DFT results

| compound | symmetry | case | functional | remark | core-level Ta 4f binding-energy shift (relative to Ta on Hf's site at charge +1) [eV] | initial-state part of the Ta 4f shift (relative to Ta on Hf's site at charge +1) [eV] | final-state (screening) part of the Ta 4f shift (relative to Ta on Hf's site at charge +1) [eV] |
|---|---|---|---|---|---|---|---|
| HfZrO4 | Pc | N on O's site next to Ta on Hf's site, polar orthorhombic phase, Hf and Zr in alternate (001) planes, charge 0, on the O site with 2 Hf at 2.13 to 2.25 Å and 2 Zr at 2.13 to 2.26 Å, atom: Ta with 1 N at 1.97 Å and 6 O at 1.98 to 2.22 Å, part of the defect | r2SCAN ΔSCF | such values missed their lab check, which had only other elements; the frozen core may make Ta's shifts 10 to 20% too large | -0.81 | -0.69 | -0.12 |